Simulation summary

* a free-standing (001) film of 6 cation layers cut from monoclinic (P21/c) HfO2, 2×1 cell, bare, doped with 1 Ce for Hf per 53 Å² cell, dopants in the outermost cation layer: PBEsol on r2SCAN+rVV10 geometries (remark: the same calculation in r2SCAN+rVV10 missed its lab check) Ce segregation energy from the middle of the slab, negative values favourable -1.245 eV per Ce
* free-standing (001) slab of monoclinic (P21/c) ZrO2 with 6 cation layers, bare 2×1 supercell of 54 Å² with 1 Ce substituting for Zr, dopants in the surface cation layer: LDA on r2SCAN+rVV10 geometries (remark: the same calculation in r2SCAN+rVV10 missed its lab check) Ce segregation energy from the middle of the slab, negative values favourable -0.759 eV per Ce